monoclinic ordered Ga0.5Al0.5N [Cm] / HSEsol / calculated lowest direct bandgap 3.994 eV
HfTiO4 [P-4m2] / r2SCAN / atomic volume 10.4 Å³ per atom